Calculated properties

At the HSEsol level, MgCd3Te4 [Amm2] shows a net magnetic moment μ of 0.00 μ_B/atom. According to r2SCAN, Pd7Au4Hg [P-1, no. 2] has a net magnetic moment μ of 0.00 μ_B/atom. At the r²SCAN+rVV10 level, MgSnF6 [R-3, no. 148] shows a net magnetic moment μ of 0.00 μ_B/atom. At the r²SCAN+rVV10 level, In2AsP [P-4m2, no. 115] shows a net magnetic moment μ of 0.00 μ_B/atom.